Calculated properties

an O vacancy near the interface of amorphous ZrO2 on amorphous SiO2, 3.0 Å into the amorphous ZrO2 from interface 2, at a site bonded to 4 Zr, Fermi level at the VBM of amorphous ZrO2, against O2 molecules by HISS (remark: one site in one model; a lower structure may be missing; not checked against measurements) -> ΔH_f (q = +2) -4.70 eV
SiO2 on 4H-SiC(0001) and (000-1) (model 2), C atom (bonded to 1 H at 1.09 Å, 1 C at 1.68 Å and 2 Si at 1.86 Å; 0.5 Å from the defect's centre; 0.1 Å into the amorphous SiO2 from the interface at the Si face (0001) of 4H-SiC) at a C dangling bond (backed by three Si, a C adatom over a second-layer C) with added H (charge +2; 0.5 Å into the amorphous SiO2 from the interface at the Si face (0001) of 4H-SiC) in a stack by PBEsol ΔSCF on HSE06 geometries (remark: atoms' shifts narrowly missed their lab check; one small model of the interface; the defect has rebonded away from its first site; a final state kept from drawing electrons into an empty level; includes this model's interface dipole) -> E_B(C 1s) − ⟨E_B⟩(C 1s inside defect-free 4H-SiC) 2.52 eV, initial-state contribution to the C 1s core-level shift relative to the mean line position inside defect-free 4H-SiC 2.54 eV, C 1s final-state shift with respect to the mean line in the interior of pristine 4H-SiC -0.02 eV
reaction NiCp(NO)* → Ni(NO)* + (Cp)* on Al/Ni-terminated NiAl(110) precovered with 10.7 H per nm², periodic surface cell of 0.94 square nanometres by RPBE//rev-vdW-DF2 (remark: the barrier may be too high, as the path starts above the reactants' lowest state; the saddle has no imaginary mode on a rigid slab; the layer rearranges into a higher form than its reference, and a lower one may exist) -> transition-state energy relative to the gas-phase reactant 3.23 eV
amorphous In-Ga-Zn oxide (In:Ga:Zn = 3:2:1), Ga atom (bonded to 4 O; 3.95 Å from the defect) at interstitial H (charge -1; as a hydroxyl; nearest metals Ga at 2.4 Å, In at 2.8 Å, Zn at 2.9 Å, Zn at 3.0 Å and Ga at 3.6 Å) by LAK on r²SCAN geometries (remark: such values missed their lab check; a learned potential made the glass; it may ionize in a larger cell; metals trap two of the electrons, and in HSE06 such forms are almost never as stable as charge +1; includes a lasting rearrangement of the glass) -> ⁷¹Ga C_Q 9.4 MHz
α-cristobalite SiO2(101) with 4.9 single silanols per nm², band of the bend of OH bonded to Hf and Si (one mode per cell) at the reacting site after the step Hf-O-H* + GaMe3 → Hf-O-GaMe2* + CH4 (earlier: HfCl4 binds at O-H and loses Cl as HCl, then H2O replaces the grafted group's Cl with OH, releasing HCl (three times)), 1.6 nm² cell by rev-vdW-DF2 (remark: not checked against measurements; the product may have lower forms) -> integrated IR absorption intensity per cell, polarised along the surface normal 9.4 km/mol
rutile TiO2, Ga replacing Ti adjacent to Ga replacing Ti, charge -1, spin 1/2, about C2 symmetry, nucleus: O with 2 Ga at 2.04 Å and 1 Ti at 2.16 Å, with the most spin by PBEsol on HSE06 geometries (remark: this charge is never the stable one) -> ¹⁷O isotropic hyperfine coupling constant -21.5 MHz, anisotropic ¹⁷O hyperfine coupling constant b (A∥ = a + 2b) -77.8 MHz, nuclear quadrupole coupling constant of ¹⁷O -5.59 MHz, ∫(ρ↑ − ρ↓) dV over the atom's Voronoi cell 0.540 electrons
HfN (Fm-3m, no. 225), free-standing [110] nanowire (d = 1.05 nm), longitudinal transport at 300 K, one 24-atom Hf12N12 unit per period by r²SCAN (remark: not checked against measurements; magnetic here, unlike the bulk, perhaps spuriously) -> G_ball 3.71 G₀, ballistic conductance normalised to cross-sectional area 0.334 ×10¹⁵ S/m², per-area ballistic conductance ratio (G/A)/(G/A)_bulk 0.289, (σ/τ)/(σ/τ)_bulk at equal constant τ 0.137, G↑/(G↑ + G↓) in the ballistic limit (↑ = majority spin) 40 %
OH-terminated amorphous InGaZnO4 (6.9 OH nm⁻²), band of the skeletal bend at N bonded to two C and Si (mixed with the skeletal bend at SiH2 bonded to N and O; N-Si stretch of SiH2 bonded to N and O; the 2nd highest in wavenumber of 3 such; one mode per cell) at the reacting site before the step O-SiH2(NEt2)* + H2O → O-SiH2(OH)* + HNEt2 (earlier: SiH2(NEt2)2 binds at O-H and loses NEt2 as HNEt2), slab model with a cell area of 1.2 nm² by GGA-PBEsol (remark: not checked against measurements; one small patch, and a learned potential made the glass; rough, from few k-points) -> absolute IR intensity A per cell (E ∥ surface, both directions summed) 8.3 km/mol
indium-doped cubic ZnS (space group F-43m), 6.25% Zn-site substitution, 1.6×10²¹ cm⁻³, regularly spaced neutral dopants, constrained to the pristine r2SCAN cell, no SO coupling by HSE06 on r²SCAN geometries (remark: not checked against measurements) -> theoretical undoped host band gap 3.355 eV, theoretical HOMO–LUMO gap of the doped supercell over the sampled k-points 0.235 eV
wurtzite AlN (P63mc, no. 186), Ga replacing Al adjacent to Mg replacing Al, charge 0, spin 1/2, about Cs symmetry, nucleus: Ga with 4 N at 1.92 to 1.96 Å, part of the defect, 1.96 Å from the atom with the most spin by PBEsol on HSE06 geometries (remark: the isotropic part lacks core polarization) -> ⁶⁹Ga isotropic hyperfine coupling -59.7 MHz, axial hyperfine coupling constant b of ⁶⁹Ga (with A∥ = a + 2b) 3.21 MHz
Ni2Si (Pnma, no. 62), helium trapped by the silicon vacancy, nearest neighbors of He: 10 Ni by r²SCAN -> He Bader charge -0.10 e, helium atomic volume V from Bader partitioning 4.9 Å3
gas-phase oxidative addition NbCp(CO)3 + CH3OH → NbH(CH3O)Cp(CO)3 by transition-state theory with Eckart tunneling on ωB97M-V//ωB97X-D3(BJ) (remark: this method missed its lab check on rates; may be far slower at low pressure) -> log10 of the high-pressure-limit rate constant (cm³ molecule⁻¹ s⁻¹) at 100 °C -20.4, log10 of the high-pressure-limit rate constant (cm³ molecule⁻¹ s⁻¹) at 200 °C -19.3, log10 of the high-pressure-limit rate constant (cm³ molecule⁻¹ s⁻¹) at 300 °C -18.4, log10 of the high-pressure-limit rate constant (cm³ molecule⁻¹ s⁻¹) at 400 °C -17.8
an In vacancy with added 2 H near the interface of amorphous HfO2 on amorphous In2O3, 0.8 Å into the amorphous In2O3 from interface 1 by HSE06 (remark: one site in one model) -> total spin magnetisation in charge state +3 0.00 μB
Ta5N6 (P63/mcm, no. 193), Fe replacing N by optB86b-vdW on r²SCAN geometries (remark: not checked against measurements) -> Fe impurity formation energy, referenced to bulk Fe and N2 3.54 eV
zinc-blende GaAs (F-43m, no. 216), B in an interstitial position, BTE-RTA, T = 300 K, q = -1, n_def = 1e20 cm⁻³, carrier-phonon scattering not included by HSE06 (partly with r²SCAN force constants) + T-matrix and Boltzmann transport (remark: the same calculation in r2SCAN missed its lab check on dopants that give free carriers; the defect's scattering is probably a little low; from a small supercell, whose images affect the defect strongly) -> frequency below which phonons carry 50% of the heat 1.1 THz, phonon mean free path (MFP) at which cumulative κ reaches 50% of the total 220 nm
hexagonal La2O3, C replacing La, N↑ − N↓ equivalent to 1 μB at q = -2 and 2 μB at q = -3, higher-lying local minimum at q = -2 by HISS (remark: one charge is never the lowest (negative U); the same atoms are lower as another defect) -> mass-weighted displacement ΔQ between charge states -2 and -3 5.11 amu^½ Å, peak atomic displacement for the -2/-3 charge-state pair 0.72 angstrom
gaseous Zr(NHtBu)(OMe)3, name: (tert-butylamido)trimethoxozirconium by G0W0@ωB97X-D3(BJ)//ωB97X-D3(BJ) (remark: not checked against measurements) -> negative of the energy of occupied level 1 relative to vacuum, counted from the highest, degenerate levels grouped 8.3 eV, negative of the energy of occupied level 2 relative to vacuum, counted from the highest, degenerate levels grouped 9.9 eV, negative of the energy of occupied level 3 relative to vacuum, counted from the highest, degenerate levels grouped 10.2 eV, negative of the energy of occupied level 4 relative to vacuum, counted from the highest, degenerate levels grouped 10.9 eV, negative of the energy of occupied level 5 relative to vacuum, counted from the highest, degenerate levels grouped 11.0 eV, negative of the energy of occupied level 6 relative to vacuum, counted from the highest, degenerate levels grouped 12.0 eV
perovskite-phase BaZrO3 with 2 interstitial hydrogen and 1 barium vacancy for every 8 formula units, energetically preferred among the configurations studied, mechanically free, space group No. 25 (Pmm2) by LDA (remark: not checked against measurements) -> theoretical band gap 3.31 eV
3C-SiC (F-43m), Al on Si's site next to Al on Si's site, 3C polytype, charge -1, spin 1/2, about C2v symmetry, nucleus: C with 4 Si at 1.87 to 1.89 Å, 3.0 Å from the atom with the most spin, mean of 4 alike by r²SCAN on HSE06 geometries (remark: in a test radical the isotropic part was over 25% off the all-electron value) -> carbon-13 contact hyperfine coupling 3.99 MHz, dipolar ¹³C hyperfine coupling constant T (A∥ = a_iso + 2T) 2.80 MHz
Mo self-diffusion in bulk Mo by RPBE+D4 (remark: the same calculation in r2SCAN missed its lab check) -> migration barrier of the Mo self-interstitial 0.05 eV
cubic BAs (F-43m, no. 216), Sc replacing B, spin magnetic moments of 1 and 0 μB in charge states +1 and 0, respectively by r²SCAN (remark: it has rearranged away from the named sites; one charge would lose its carrier to a band; from an extrapolated curve; such barriers missed their lab check, and real ones can be far lower) -> nonradiative hole capture barrier in the Marcus approximation, charge state 0 before capture 0.12 eV
corundum-type Ga2O3, La replacing Ga, charge q = 0, with off-site relaxation of La, n_def = 1×10²⁰ cm⁻³ by PBEsol (partly with r²SCAN force constants) + T-matrix and Boltzmann transport (remark: the same calculation in r2SCAN missed its lab check; the change in the bonds probably reaches beyond the atoms calculated) -> average defect scattering rate of 1.5 THz phonons from the force-constant difference alone 1.1 ns⁻¹, average defect scattering rate of 2 THz phonons from the force-constant difference alone 4.3 ns⁻¹, average defect scattering rate of 3 THz phonons from the force-constant difference alone 63 ns⁻¹, average defect scattering rate of 4 THz phonons from the force-constant difference alone 89 ns⁻¹, average defect scattering rate of 6 THz phonons from the force-constant difference alone 65 ns⁻¹, average defect scattering rate of 8 THz phonons from the force-constant difference alone 150 ns⁻¹
a-In–Ga–Zn–O with cation ratio In:Ga:Zn = 2:1:2, O atom (bonded to 1 In and 2 Ga; 3.97 Å from the defect) at interstitial H (charge -1; as H on metal; nearest metals In at 1.8 Å, In at 2.0 Å, Zn at 2.4 Å, Zn at 2.7 Å and In at 3.2 Å) by HSE06 on r²SCAN geometries (remark: such values missed their lab check; a learned potential made the glass; usually not the lowest form at this charge) -> ¹⁷O quadrupolar coupling constant C_Q 5.23 MHz
bare Au(111), ordered monolayer of the amine C12H27N (R-NH2 → RNH2*, R = dodecyl), 5.49 molecules per nm², 2 per cell by r²SCAN+rVV10 on rev-vdW-DF2 geometries (remark: not checked against measurements; without the herringbone reconstruction; not every molecule is bonded to the surface) -> SAM formation energy per molecule vs the unfunctionalized surface and gas-phase precursor (negative if exothermic) -1.65 eV
Cl absorbed interstitially beneath the Si-terminated (10-11) surface of hexagonal MoSi2, 1.4 chlorine atoms per nm², in the most stable of the sites lying 2.15 to 4.3 Å under the surface by rev-vdW-DF2 (remark: metastable, as a structure with a displaced host atom lies over 1 eV lower) -> maximum host-atom displacement 0.85 angstrom, elastic strain energy stored in the host lattice 4.32 eV
freestanding (001)-oriented ZrO2 thin film 6 cation layers thick, cut from the ferroelectric orthorhombic Pca2_1 phase, polarization along c, 1×2 surface cell, positive and negative polar surfaces bearing 2 OH⁻ and 2 H⁺ respectively, La-doped (2 on Zr sites, with 1 O vacancy, per 53 Å² cell), dopants in the surface cation layer on the negative side by r²SCAN+rVV10 (remark: this method missed its lab check; the doped film is only metastable with the dopants in the middle; includes a rearrangement of a face with the dopants in the middle) -> segregation energy relative to the film center (negative if favorable) -0.850 eV per La
gas-phase reaction LaCp2(tBu) → LaCp2 + tBu by a collision-limit estimate on ωB97M-V//PBE0-D3(BJ) (remark: not checked against measurements) -> log10(k∞,max/s⁻¹) at 200 °C -5.2, log10(k∞,max/s⁻¹) at 300 °C -0.6, log10(k∞,max/s⁻¹) at 400 °C 2.6
BP (space group F-43m) doped with 6.7×10²⁰ cm⁻³ Sn occupying 1.56% of the B sublattice, regularly spaced neutral dopants, constrained to the pristine r2SCAN cell, no SO coupling by HSE06 on r²SCAN geometries (remark: not checked against measurements) -> Fermi level position above the CBM (pristine host, same electron density, compensating jellium) 0.201 eV
amorphous In-Ga-O with In:Ga = 1:1, O atom (bonded to 2 In and 1 Ga; 3.07 Å from the defect) at interstitial H (charge -1; as a hydroxyl; nearest metals In at 2.4 Å, Ga at 2.4 Å, Ga at 2.5 Å, Ga at 2.8 Å and Ga at 3.1 Å) by LAK on r²SCAN geometries (remark: such values missed their lab check; a learned potential made the glass; it may ionize in a larger cell; metals trap two of the electrons, and in HSE06 such forms are almost never as stable as charge +1; the sign means little, as η is near 1) -> ¹⁷O quadrupolar coupling constant C_Q 4.12 MHz
β-Si3N4 (P63/m, no. 176), C replacing Si adjacent to Ti replacing Si, charge -1, spin 1/2, about Cs symmetry, nucleus: Si with 4 N at 1.68 to 1.76 Å, 3.01 Å from the atom with the most spin, mean of 2 alike by r²SCAN on HSE06 geometries -> ∫(ρ↑ − ρ↓) dV over the atom's Voronoi cell 0.012 electrons
hydroxylated monoclinic HfO2(-111), with 2.3 terminal OH and 2.3 bridging OH per nm², F atom (in F3S; bonded to S; F-S 1.59 Å; one of 2 alike) of reacted SF4 (split into F3S (on O) and F (on Hf)), coverage 0.76 per nm² by HSE06 ΔSCF on r²SCAN+rVV10 geometries (remark: not checked against measurements; other products may be lower) -> core-level F 1s binding-energy shift relative to F bonded to S in gaseous SF4, a mean over 4 such atoms -1.50 eV
amorphous In-Ga-O with In:Ga = 1:5, O atom (bonded to 3 Ga; 3.35 Å from the defect) at interstitial H (charge -1; as a hydroxyl; nearest metals Ga at 2.6 Å, Ga at 2.7 Å, Ga at 2.8 Å, Ga at 2.9 Å and Ga at 3.0 Å) by r²SCAN (remark: such values missed their lab check; a learned potential made the glass; metals trap two of the electrons, and in HSE06 such forms are almost never as stable as charge +1; includes a lasting rearrangement of the glass) -> ¹⁷O quadrupolar coupling constant C_Q 3.59 MHz, asymmetry parameter η of the electric field gradient tensor 0.32